First-principles data

formula & space group & case & theory & remark & result \\
\hline
Al3Pd2 & P-3m1, #164 & freestanding (0001) thin film (t = 2.06 nm), 20 atomic layers, both faces Al-terminated and cut 1.02 Å above the next Pd layer, 300 K, current along [1-100] & r2SCAN & not checked against measurements & ballistic conductance per width 13.6 G₀/nm; ballistic conductance per cross-sectional area 0.511 ×10¹⁵ S/m²; ratio to the bulk's ballistic conductance per area 0.934; ratio to the bulk's conductivity (at the same constant relaxation time) 0.971 \\
orthorhombic O3PbZr & - & Mo incorporated on the Zr sublattice & r2SCAN & this charge state isn't settled & distance from the Mo atom to its nearest neighbour, O (charge -4) 2.08 Å; displacement of the Mo atom from the lattice site (charge -4) 0.02 Å \\
(101) surface of α-cristobalite SiO2 with 4.9 Q³ silanols per nm² & - & reaction O-Si(OH)(OEt)2* + H2O → O-Si(OH)2(OEt)* + EtOH (co-reactant's ligand exchange; following O-H* + Si(OEt)4 → O-Si(OEt)3* + EtOH and then O-Si(OEt)3* + H2O → O-Si(OH)(OEt)2* + EtOH; the grafted Si is bonded to one O of the surface), 1.63 nm² cell & transition-state theory on rev-vdW-DF2//r²SCAN+rVV10 & r2SCAN+rVV10 missed its lab check on barriers; a higher saddle may lie on the way & log10 of the rate constant of crossing the barrier in s⁻¹ (from the adsorbed state, 300 °C) 2.2; log10 of the rate constant of crossing the barrier in s⁻¹ (from the adsorbed state, 400 °C) 3.6 \\
Si & - & substitutional Se atom next to a Ni interstitial, charge +1, spin 1/2, about Cs symmetry, nucleus: Si with 3 Si at 2.33 to 2.35 Å and 1 Se at 2.46 Å, 4.14 Å from the atom with the most spin & r²SCAN on HSE06 geometries & probably depends on the cell's size & net spin on the atom (in its Voronoi cell) 0.099 electrons \\
monoclinic ZrO2 & P21/c & interstitial Ta & r2SCAN & - & Bader charge of the Ta atom (defect charge 0) 1.45 e \\
AlNTi2 & P63/mmc, #194 & F at a vacancy trap on the N sublattice, F next to 6 Ti, including the vacancy's formation, F taken from HF with release of H2, removed N referred to the pure element & r2SCAN & not checked against measurements & solution energy (without zero-point energy) 4.02 eV; solution energy (with zero-point energy) 3.96 eV \\
the gas-phase ligand exchange NbH2F3 + AlH3 → NbH3F2 + AlH2F & - & - & CCSD(T)//ωB97X-D3(BJ) & not checked against measurements; the saddle lies below the separated products; its basis overbinds saddles with such heavy atoms, so the barrier is probably too low & activation enthalpy at 298 K (from separated reactants, singlet path) -108.9 kJ/mol \\
amorphous ZnSnO3 & - & reaction Sn-O + H2O → Sn-OH + H-O of one molecule with one Sn-O bond, at one 2.02 Å bond picked for a low transition state, with the attacked Sn bonded to 5 O, and the leaving O to 1 Zn and 2 Sn at angles of 117° and 141° to the bond, at the transition state & r²SCAN+rVV10 & a learned potential made the glass; other bonds change too & distance from the attacked Sn to the leaving O 2.71 Å; distance from the attacked Sn to the molecule's O 3.17 Å; distance from the molecule's O to the transferred H 1.05 Å; distance from the leaving O to the transferred H 1.38 Å \\
Nb2N & P-31m & Mn migration by the vacancy mechanism, on Nb's site, paired with a vacancy of Nb, rich limits set by the pure elements or spontaneous vacancies, ignoring other compounds & PBEsol on r²SCAN geometries & the same calculation in r2SCAN missed its lab check; diffusion in real samples may be far faster & activation energy of diffusion with equilibrium vacancies (Nb-rich) 5.53 eV; activation energy of diffusion with equilibrium vacancies (N-rich) 3.92 eV \\
10-cation-layer rutile (P42/mnm) SnO2(001) slab in vacuum & - & with 1 HF taken up on each face per 23 Å² cell & r²SCAN+rVV10 & not checked against measurements; sensitive to the arrangement of H & change from the bulk in the spacing between cation layers 1 and 2 (counted from the face with the higher vacuum level) -6.8 %; change from the bulk in the spacing between cation layers 2 and 3 (counted from the face with the higher vacuum level) 3.7 %; change from the bulk in the spacing between cation layers 3 and 4 (counted from the face with the higher vacuum level) -2.2 %; change from the bulk in the spacing between cation layers 4 and 5 (counted from the face with the higher vacuum level) 1.5 %; change from the bulk in the spacing between cation layers 5 and 6 (counted from the face with the higher vacuum level) -1.3 %; change from the bulk in the spacing between cation layers 6 and 7 (counted from the face with the higher vacuum level) 1.5 % \\
amorphous mixed oxide of indium, gallium and zinc in the atomic proportions 1:1:2 & - & H atom (neighbours Ga at 1.55 Å (which has 3 O), Zn at 2.01 Å (4 O); nearest O at 2.41 and 2.74 Å) at an O vacancy holding one H (charge 0; as H on metal; the missing O was bonded to 2 Ga and 1 Zn; nearest metals Ga at 1.5 Å, Zn at 2.0 Å, In at 3.0 Å, Zn at 3.2 Å and Zn at 3.3 Å) & r2SCAN & not checked against measurements; a learned potential made the glass; this form is never the stable one in HSE06 & isotropic ¹H hyperfine coupling 15.4 MHz; principal ¹H hyperfine value (smallest in size) 13.9 MHz; principal ¹H hyperfine value (middle in size) 14.3 MHz; principal ¹H hyperfine value (largest in size) 18.1 MHz \\
MgO & - & B incorporated on the Mg sublattice next to Na incorporated on the Mg sublattice, charge +1, spin 1/2, about C1 symmetry, nucleus: Mg with 6 O at 2.02 to 2.15 Å, 2.02 Å from the atom with the most spin & r²SCAN on HSE06 geometries & the isotropic part lacks core polarization & isotropic ²⁵Mg hyperfine coupling a 3.03 MHz; axial ²⁵Mg hyperfine coupling b (A∥ = a + 2b) -0.28 MHz \\
P21/c HfO2 with 9.38% of the cations replaced by Al and 9.38% by V & - & stress-free, one quasi-random Hf26Al3V3O64 cell & PBEsol & - & mean static permittivity (at fixed strain) 20.9; lowest principal static permittivity (at fixed strain) 16.4; middle principal static permittivity (at fixed strain) 22.2; highest principal static permittivity (at fixed strain) 24.2 \\
a-Ga-Zn-O (cation ratio Ga:Zn = 1:2) & - & O atom (bonded to 1 Ga and 3 Zn; 3.05 Å from the defect) at an O vacancy holding one H (charge -1; as H on metal; the missing O was bonded to 1 Ga and 3 Zn; nearest metals Ga at 1.8 Å, Zn at 2.1 Å, Zn at 2.2 Å, Zn at 2.8 Å and Zn at 3.2 Å) & r2SCAN & not checked against measurements; a learned potential made the glass; metals trap two of the electrons, and in HSE06 such forms are almost never as stable as charge +1; without the cell's charged background, about 0.2 eV higher per unit of positive charge; with the core hole its sign may differ & initial-state O 1s binding-energy shift (relative to its element's mean in the defect-free film) 0.45 eV; initial-state O 1s binding-energy shift (relative to the same atom without the defect) -0.13 eV \\
gas-phase oxidative addition Rh(EtCp) + H2S → RhH(EtCp)(SH) & - & - & CCSD(T)//ωB97X-D3(BJ) & the same calculation in ωB97M-V missed its lab check on transition metals' reaction enthalpies & reaction enthalpy at 298 K -233.3 kJ/mol \\
amorphous mixed oxide of indium, gallium and zinc in the atomic proportions 1:2:1 & - & O atom (bonded to 2 In and 1 Zn; 3.11 Å from the defect) at an O vacancy (charge 0; the missing O was bonded to 2 In, 1 Ga and 1 Zn; nearest metals Zn at 1.7 Å, In at 2.1 Å, In at 2.1 Å, Ga at 2.5 Å and In at 3.3 Å) & LAK on r²SCAN geometries & such values missed their lab check; a learned potential made the glass & quadrupole coupling C_Q of ¹⁷O 4.10 MHz \\
the aqueous cleavage of the Cd-S bond of Cd(OH)(H2O)2-SH (a cluster model of CdS) by HCl & - & 3 further explicit waters, etchant at 1 mol/L, its parts already together, a path on which the metal first binds the new group & ωB97M-V/SMD//B3LYP-D4 & this method missed its lab check; the metal has fewer neighbors than in many solids, so may react far more easily than its film; the metal may hold too few waters; ωB97M-V's barriers on metals are below measured ones & Gibbs energy barrier at 25 °C (largest rise from the reactants or any minimum reached first) 58.1 kJ/mol; log10 of the Eyring rate per bond in s⁻¹ (25 °C, 1 mol/L of preassociated etchant) 2.6 \\
pristine Cu(111) & - & surface Cu atom (bonded to 9 Cu, and to 2 C and Co of the adsorbate; 0.2 Å above the adsorbate-free surface's top heavy atom) beside intact adsorbed dicobalt hexacarbonyl tert-butylacetylene, coverage 0.67 per nm² & PBEsol ΔSCF on r²SCAN+rVV10 geometries & its lab check passed, but had no case like this; partly dissociated, with a bond stretched by over 18% & core-level Cu 2p3/2 binding energy (from the Fermi level, calibrated to one measured line) 932.87 eV; core-level Cu 2p3/2 binding-energy shift (relative to the substrate's own line) 0.06 eV \\
aqueous cleavage of the Ga-O bond of Ga(OH)2(H2O)-OSn(OH)3 (a cluster model of an oxide of In, Ga, Zn or Sn, such as IGZO or ITO) by acid hydrolysis with H3O⁺ & - & 3 further explicit waters, etchant at 1 mol/L, hydrolysis & r²SCAN-D4/SMD//B3LYP-D4 & this method missed its lab check; the change with temperature is unreliable; a structure keeps a stray imaginary mode; the metal has fewer neighbors than in many solids, so may react far more easily than its film; the metal may hold too few waters; ωB97M-V's barriers on metals are below measured ones; forms with a further bridge, which can be much lower, were left out & log10 of the Eyring rate per bond in s⁻¹ (80 °C, 1 mol/L of etchant) 6.2; log10 of the Eyring rate per bond in s⁻¹ (160 °C, 1 mol/L of etchant) 7.5 \\
10-cation-layer rutile (P42/mnm) TiO2(001) slab in vacuum & - & 2×2 cell, with 4 HF taken up on each face per 84 Å² cell & LDA on r²SCAN+rVV10 geometries & not checked against measurements; sensitive to the arrangement of H & magnitude of the difference between its faces' vacuum levels 0.01 eV \\
Ge & - & substitutional As atom next to a single vacancy, at the measured lattice, charge 0, spin 1/2, about Cs symmetry, nucleus: Ge with 4 Ge at 2.45 to 2.46 Å, 4.18 Å from the atom with the most spin & DD-PBE0 on HSE06 geometries & probably depends on the cell's size; sensitive to the k-mesh & net spin on the atom (in its Voronoi cell) 0.029 electrons \\
reaction ZrCpCl3* → ZrCpCl2* + Cl* on Si-terminated ZrSi2(021) (axes c < a < b) & - & - & harmonic transition-state theory on RPBE//rev-vdW-DF2 & the barrier may be too low, as DFT didn't follow the whole path; the reactant is unbound in this method, so this means little & log10 of the forward rate constant in s⁻¹ (200 °C) 11.0; log10 of the forward rate constant in s⁻¹ (300 °C) 11.3; log10 of the forward rate constant in s⁻¹ (400 °C) 11.5 \\
SiH3CH3(ads) → SiH2CH3(ads) + H(ads) on Si-terminated CoSi2(111), iPr-dad-precovered at 0.7 nm⁻² & - & 1.49 nm² cell, iPr-dad: 1,4-diisopropyl-1,4-diazabutadiene & r²SCAN+rVV10//rev-vdW-DF2 & the same calculation in rev-vdW-DF2 missed its lab check on clean surfaces' barriers; DFT didn't follow the whole path; an earlier saddle may be higher; the clean surface's cell may differ in width; the top lies below the separated reactants or products & energy of the transition state less that on the clean surface, both relative to the gas -0.53 eV \\
hydroxylated hexagonal La2O3(0001) (10.0 OH/nm²) & - & C atom (in C6H18N3Ti; bonded to 3 H and N; one of 6 alike) of the adsorbed product of the step O-H* + Ti(NMe2)4 → O-Ti(NMe2)3* + HNMe2, coverage 0.83 per nm² & r²SCAN+rVV10 & one of several forms of this termination; the surface is metastable, as it has a lower form; the product may have lower forms & shortest bond length C-H 1.09 Å; longest bond length C-H 1.11 Å; bond length C-N 1.45 Å; height above the adsorbate-free surface's top heavy atom 2.5 Å \\
monoclinic HfO2 & - & Sr incorporated on the Hf sublattice next to a Cu interstitial, charge +2, spin 1/2, about C1 symmetry, nucleus: O with 2 Hf at 2.04 to 2.08 Å, 1 O at 2.09 Å and 1 Sr at 2.37 Å, with the most spin & HSE06 & - & principal ¹⁷O hyperfine value (smallest in size) 40.9 MHz; principal ¹⁷O hyperfine value (middle in size) 42.6 MHz; principal ¹⁷O hyperfine value (largest in size) -239 MHz; core-polarization part of the isotropic ¹⁷O hyperfine coupling 80.2 MHz \\
SiH3(ads) on Mo3Si(110) (Si-term., 3.7 N(CH3)2/nm² preadsorbed) & - & 1.35 nm² cell & rev-vdW-DF2 & this method missed its lab check on clean surfaces; the layer rearranges into a higher form than its reference, and a lower one may exist; the search may have missed a lower arrangement of the layer & formation energy (against SiH4(g) and H2(g)) -0.61 eV; change in adsorption energy from the clean surface (positive if weaker) 0.56 eV \\
bixbyite In2O3 & Ia-3 & Al on In's site next to Mo on In's site, charge +2, spin 1/2, on the In site with 6 O at a mean 2.18 Å and the In site with 6 O at a mean 2.19 Å, about C1 symmetry, nucleus: Al with 5 O at 1.83 to 1.97 Å, part of the defect, 3.53 Å from the atom with the most spin & r²SCAN on HSE06 geometries & - & quadrupole coupling eQVzz/h of ²⁷Al 5.57 MHz; net spin on the atom (in its Voronoi cell) 0.001 electrons \\
4H-CSi & P63mc, #186 & Cd incorporated on the Si sublattice, 4H polytype, hexagonal (h) Si site, charge +1, 3 unpaired electrons, no free-carrier scattering, 1e20 defects/cm³ & PBEsol (partly with r²SCAN force constants) + T-matrix and Boltzmann transport & the same calculation in r2SCAN missed its lab check on dopants that give free carriers; leaves out scattering by the defect's spin or reorientation; from a small supercell, whose images affect the defect strongly; sensitive to a small gap between the defect's levels & mean phonon-defect scattering rate from the mass change alone (2 THz) 0.97 ns⁻¹; mean phonon-defect scattering rate from the mass change alone (3 THz) 7.7 ns⁻¹; mean phonon-defect scattering rate from the mass change alone (4 THz) 56 ns⁻¹; mean phonon-defect scattering rate from the mass change alone (6 THz) 270 ns⁻¹; mean phonon-defect scattering rate from the mass change alone (8 THz) 72 ns⁻¹; mean phonon-defect scattering rate from the mass change alone (12 THz) 61 ns⁻¹ \\
ordered Mg0.75Cd0.25Te & P-43m, #215 & Au incorporated on the Mg sublattice, an ordered alloy & HSE06 & - & highest stable charge 1 e; lowest stable charge -1 e \\
Mo & Im-3m, #229 & gallium atoms randomly occupying molybdenum lattice sites, 3.0 per 100 lattice sites & r²SCAN on PBEsol geometries & - & density of states at the Fermi level 0.52 states/(eV atom) \\
θ-Al2O3 & C2/m, #12 & Ga incorporated on the Al sublattice next to Mg incorporated on the Al sublattice, charge +1, spin 1, on the Al site with 4 O at a mean 1.77 Å and the Al site with 6 O at a mean 1.93 Å, about C1 symmetry & PBEsol on HSE06 geometries & - & net spin on all the Al atoms -0.02 electrons; net spin on all the Ga atoms 0.00 electrons; net spin on all the Mg atoms -0.01 electrons; net spin on all the O atoms 2.03 electrons \\
GaN & - & Sn incorporated on the Ga sublattice next to a Ga vacancy, charge 0, spin 1, about Cs symmetry, nucleus: Ga with 4 N at 1.92 to 1.95 Å, 1.93 Å from the atom with the most spin, mean of 2 alike & PBEsol on HSE06 geometries & the isotropic part lacks core polarization & isotropic ⁶⁹Ga hyperfine coupling a -41.3 MHz; axial ⁶⁹Ga hyperfine coupling b (A∥ = a + 2b) 1.59 MHz \\